r2SCAN gives the Sc-Zn-In compound ScZnIn (P6₃mc) a formation energy from the elements of -0.48 eV per atom.
r2SCAN+rVV10 gives the Zr-Rh-Cu compound ZrRhCu₂ (Pmmn) a formation energy from the elements of -0.43 eV per atom.
r2SCAN predicts that K₅Na₃Nb₃O₂₄Ta₅ (P1) has a formation energy from the elements of -2.85 eV per atom.
r2SCAN gives PS₂Zr₂ (R3̄m) a formation energy from the elements of -1.67 eV per atom.
r2SCAN+rVV10 predicts that antifluorite beryllium carbide has a formation energy from the elements of -0.30 eV per atom. In experiments on Be2C (Fm-3m), the formation enthalpy is -28 kcal/mol (298 K).
r2SCAN gives lanthanum silver antimonide (LaAgSb₂) (P4/nmm) a formation energy from the elements of -0.85 eV per atom.
r2SCAN+rVV10 gives Dy₂Se₂Te (Pnma) a formation energy from the elements of -1.97 eV per atom.
r2SCAN+U gives BFeO₄Pb (Pnma) a formation energy from the elements of -1.99 eV per atom.
r2SCAN predicts that silver zinc indium selenide (AgZn₂InSe₄) (I4̄2m) has a formation energy from the elements of -0.68 eV per atom.
r2SCAN predicts that Ca₄Se₃Te (R3m) has a formation energy from the elements of -1.91 eV per atom.
r2SCAN predicts that the Li-Rh-Ga compound Li₂RhGa (F4̄3m) has a formation energy from the elements of -0.49 eV per atom.
HSE06+D3 gives Bi₂SSe₂ (R3̄m) a formation energy from the elements of -0.42 eV per atom.
r2SCAN gives the La-Rh-Ga compound La₂Rh₃Ga₅ (Ibam) a formation energy from the elements of -0.86 eV per atom.
r2SCAN predicts that diamond cubic silicon has a formation energy from the elements of 0.00 eV per atom.
r2SCAN gives D022 HfAl3 (I4/mmm) a formation energy from the elements of -0.43 eV per atom.
optB86b-vdW predicts that Ho3SnTe2 (Immm) has a formation energy from the elements of -1.19 eV per atom.